Calculated properties

orthorhombic Li2AgIrF8 (#65) was studied in r2SCAN meta-GGA, where its n(Ag 4d) per atom summed over filled states equals 9.4, its mean energy of the filled silver 4d states measured from the valence band edge equals -2.73 eV, its n(Ir 5d) per atom summed over filled states equals 6.4, its mean energy of the filled iridium 5d states measured from the valence band edge equals -3.62 eV, its n(F 2p) per atom summed over filled states equals 5.6 and its mean energy of the filled fluorine 2p states measured from the valence band edge equals -4.44 eV.

Within r2SCAN meta-GGA, monoclinic Zr2NiSn (#11) is found to have a n(Zr 4d) per atom summed over filled states of 3.1, a barycentre of the filled part of the Zr 4d band referenced to the Fermi energy of -1.82 eV, a n(Ni 3d) per atom summed over filled states of 8.8, a barycentre of the filled part of the Ni 3d band referenced to the Fermi energy of -2.35 eV, a n(Sn 5s) per atom summed over filled states of 1.4 and a barycentre of the filled part of the Sn 5s band referenced to the Fermi energy of -7.88 eV.

Within r2SCAN meta-GGA, trigonal NaTl3Zn2F8 (#164) is found to have a n(F 2p) per atom summed over filled states of 5.7 and a mean energy of the filled fluorine 2p states measured from the valence band edge of -2.41 eV.

triclinic CsNp3O9 (#2) was studied in r2SCAN+U, where its n(Cs 5p) per atom summed over filled states equals 5.9, its mean energy of the filled cesium 5p states measured from the valence band edge equals -7.53 eV, its n(Np 6d) per atom summed over filled states equals 1.6, its mean energy of the filled neptunium 6d states measured from the valence band edge equals -3.92 eV, its n(Np 5f) per atom summed over filled states equals 3.6 and its mean energy of the filled neptunium 5f states measured from the valence band edge equals -2.06 eV.

Within r2SCAN+rVV10, Cr2AsTe6 (P-31m) is found to have a n(Te 5s) per atom summed over filled states of 1.9, a barycentre of the filled part of the Te 5s band referenced to the Fermi energy of -11.15 eV, a n(Te 5p) per atom summed over filled states of 4.2 and a barycentre of the filled part of the Te 5p band referenced to the Fermi energy of -2.83 eV.

CrTaNbO6 (P42nm) was studied in r2SCAN+U, where its n(Cr 3d) per atom summed over filled states equals 4.1, its mean energy of the filled chromium 3d states measured from the valence band edge equals -4.12 eV, its n(Ta 5d) per atom summed over filled states equals 2.3, its mean energy of the filled tantalum 5d states measured from the valence band edge equals -6.77 eV, its n(Nb 4d) per atom summed over filled states equals 2.7 and its mean energy of the filled niobium 4d states measured from the valence band edge equals -5.50 eV.

Within r2SCAN meta-GGA, monoclinic Ir4Sn3Ge (#6) is found to have a n(Ir 5d) per atom summed over filled states of 8.2, a barycentre of the filled part of the Ir 5d band referenced to the Fermi energy of -2.69 eV, a n(Sn 5s) per atom summed over filled states of 1.4, a barycentre of the filled part of the Sn 5s band referenced to the Fermi energy of -7.98 eV, a n(Sn 5p) per atom summed over filled states of 2.5 and a barycentre of the filled part of the Sn 5p band referenced to the Fermi energy of -3.85 eV.

Within r2SCAN meta-GGA, hexagonal Ti6InSb2 (#189) is found to have a n(Sb 5s) per atom summed over filled states of 1.5, a barycentre of the filled part of the Sb 5s band referenced to the Fermi energy of -10.44 eV, a n(Sb 5p) per atom summed over filled states of 3.8 and a barycentre of the filled part of the Sb 5p band referenced to the Fermi energy of -3.80 eV.

Within r2SCAN meta-GGA, rhombohedral Ag6PdF12 (#148) is found to have a n(Ag 4d) per atom summed over filled states of 9.7, a barycentre of the filled part of the Ag 4d band referenced to the Fermi energy of -1.84 eV, a n(Pd 4d) per atom summed over filled states of 7.7, a barycentre of the filled part of the Pd 4d band referenced to the Fermi energy of -4.34 eV, a n(F 2p) per atom summed over filled states of 5.6 and a barycentre of the filled part of the F 2p band referenced to the Fermi energy of -4.37 eV.

monoclinic V(C4O4)F·2H2O (#14) was studied in r2SCAN+U+rVV10, where its n(O 2p) per atom summed over filled states equals 4.8, its mean energy of the filled oxygen 2p states measured from the valence band edge equals -5.04 eV, its n(F 2p) per atom summed over filled states equals 5.6 and its mean energy of the filled fluorine 2p states measured from the valence band edge equals -5.45 eV.

Within r2SCAN meta-GGA, orthorhombic Sr3GaAlGe2 (#44) is found to have a n(Ge 4s) per atom summed over filled states of 1.5, a barycentre of the filled part of the Ge 4s band referenced to the Fermi energy of -8.41 eV, a n(Ge 4p) per atom summed over filled states of 3.7 and a barycentre of the filled part of the Ge 4p band referenced to the Fermi energy of -2.09 eV.

Within r2SCAN+rVV10, orthorhombic YSe2S (#63) is found to have a n(Y 4d) per atom summed over filled states of 1.9, a n(Se 4p) per atom summed over filled states of 4.1, a barycentre of the filled part of the Se 4p band referenced to the Fermi energy of -3.40 eV, a n(S 3p) per atom summed over filled states of 4.7 and a barycentre of the filled part of the S 3p band referenced to the Fermi energy of -2.96 eV.

monoclinic La8Sn2Ge (#12) was studied in r2SCAN meta-GGA, where its n(La 5d) per atom summed over filled states equals 2.3, its barycentre of the filled part of the La 5d band referenced to the Fermi energy equals -1.37 eV, its n(La 4f) per atom summed over filled states equals 0.1, its barycentre of the filled part of the La 4f band referenced to the Fermi energy equals -1.05 eV, its n(Sn 5s) per atom summed over filled states equals 1.3 and its barycentre of the filled part of the Sn 5s band referenced to the Fermi energy equals -7.21 eV.

Within r2SCAN meta-GGA, orthorhombic MnSn2S4 (#65) is found to have a n(Mn 3d) per atom summed over filled states of 5.2, a barycentre of the filled part of the Mn 3d band referenced to the Fermi energy of -3.04 eV, a n(Sn 5s) per atom summed over filled states of 1.6, a barycentre of the filled part of the Sn 5s band referenced to the Fermi energy of -6.64 eV, a n(Sn 5p) per atom summed over filled states of 1.8 and a n(S 3p) per atom summed over filled states of 4.7.

monoclinic NaBiO2 (#13) was studied in r2SCAN meta-GGA, where its n(Bi 6s) per atom summed over filled states equals 1.6, its mean energy of the filled bismuth 6s states measured from the valence band edge equals -8.33 eV, its n(Bi 6p) per atom summed over filled states equals 1.5, its mean energy of the filled bismuth 6p states measured from the valence band edge equals -3.26 eV, its n(O 2p) per atom summed over filled states equals 5.1 and its mean energy of the filled oxygen 2p states measured from the valence band edge equals -2.14 eV.

Within r2SCAN meta-GGA, orthorhombic ErNiSn (#62) is found to have a n(Sn 5p) per atom summed over filled states of 3.1 and a barycentre of the filled part of the Sn 5p band referenced to the Fermi energy of -2.81 eV.

trigonal K3NpTi2O8 (#164) was studied in r2SCAN+U, where its n(K 3p) per atom summed over filled states equals 6.0, its mean energy of the filled potassium 3p states measured from the valence band edge equals -12.65 eV, its n(Np 6d) per atom summed over filled states equals 1.6, its mean energy of the filled neptunium 6d states measured from the valence band edge equals -4.01 eV, its n(Np 5f) per atom summed over filled states equals 3.6 and its mean energy of the filled neptunium 5f states measured from the valence band edge equals -1.94 eV.

Within r2SCAN meta-GGA, LaYInAl (F-43m) is found to have a n(La 5d) per atom summed over filled states of 2.4, a barycentre of the filled part of the La 5d band referenced to the Fermi energy of -2.10 eV, a n(La 4f) per atom summed over filled states of 0.2, a barycentre of the filled part of the La 4f band referenced to the Fermi energy of -1.08 eV, a n(Y 4d) per atom summed over filled states of 1.9 and a barycentre of the filled part of the Y 4d band referenced to the Fermi energy of -1.82 eV.

monoclinic HgZr2I4 (#12) was studied in r2SCAN+rVV10, where its n(Hg 5d) per atom summed over filled states equals 10, its mean energy of the filled mercury 5d states measured from the valence band edge equals -6.07 eV, its n(Zr 4d) per atom summed over filled states equals 3.2, its mean energy of the filled zirconium 4d states measured from the valence band edge equals -2.15 eV, its n(I 5p) per atom summed over filled states equals 5.2 and its mean energy of the filled iodine 5p states measured from the valence band edge equals -4.10 eV.

cubic V6RuGa (#200) was studied in r2SCAN meta-GGA, where its n(Ga 4p) per atom summed over filled states equals 2.7 and its barycentre of the filled part of the Ga 4p band referenced to the Fermi energy equals -3.15 eV.

tetragonal PtCrO4 (#109) was studied in r2SCAN meta-GGA, where its n(Pt 5d) per atom summed over filled states equals 7.5, its barycentre of the filled part of the Pt 5d band referenced to the Fermi energy equals -4.70 eV, its n(Cr 3d) per atom summed over filled states equals 4.0, its barycentre of the filled part of the Cr 3d band referenced to the Fermi energy equals -3.27 eV, its n(O 2p) per atom summed over filled states equals 4.9 and its barycentre of the filled part of the O 2p band referenced to the Fermi energy equals -4.46 eV.

antipolar orthorhombic zirconia was studied in r2SCAN meta-GGA, where its n(Zr 4d) per atom summed over filled states equals 1.7, its mean energy of the filled zirconium 4d states measured from the valence band edge equals -3.35 eV, its n(O 2p) per atom summed over filled states equals 4.9 and its mean energy of the filled oxygen 2p states measured from the valence band edge equals -2.35 eV.

tetragonal Ni9IrGa2 (#123) was studied in r2SCAN meta-GGA, where its n(Ga 4p) per atom summed over filled states equals 2.6 and its barycentre of the filled part of the Ga 4p band referenced to the Fermi energy equals -4.41 eV.

Within r2SCAN meta-GGA, tetragonal TbFe4Al8 (#139) is found to have a n(Tb 5d) per atom summed over filled states of 2.5, a barycentre of the filled part of the Tb 5d band referenced to the Fermi energy of -2.60 eV, a n(Fe 3d) per atom summed over filled states of 6.9, a barycentre of the filled part of the Fe 3d band referenced to the Fermi energy of -2.27 eV, a n(Al 3p) per atom summed over filled states of 2.3 and a barycentre of the filled part of the Al 3p band referenced to the Fermi energy of -3.81 eV.